Calculated properties

| Formula | System | Theory | Remark | Result |
|---|---|---|---|---|
| amorphous 3:1:2 indium-gallium-zinc oxide | O atom (of a hydroxyl; neighbours Zn at 2.01 Å (which has 4 O), Ga at 2.04 Å (5 O), Zn at 2.23 Å (5 O); H at 0.987 Å; 0.99 Å from the defect) at interstitial H (charge +1; as a hydroxyl; nearest metals In at 2.5 Å, Zn at 2.5 Å, Zn at 2.5 Å, Ga at 2.7 Å and Ga at 3.0 Å) | LAK on r²SCAN geometries | such values missed their lab check; a learned potential made the glass | ¹⁷O NMR quadrupolar coupling parameter C_Q -5.09 MHz; quadrupole asymmetry parameter η 0.59 |
| InGaZnO₄ (amorphous, low density, 5.24 g/cm³) | O atom (bonded to 3 In and 1 Zn; 2.85 Å from the defect) at an O vacancy (charge 0; the missing O was bonded to 2 In and 2 Zn; nearest metals In at 1.5 Å, Zn at 2.3 Å, In at 2.3 Å, Zn at 3.3 Å and Ga at 3.4 Å) | HSE06 on r²SCAN geometries | such values missed their lab check; a learned potential made the glass | ¹⁷O NMR quadrupolar coupling parameter C_Q 2.93 MHz |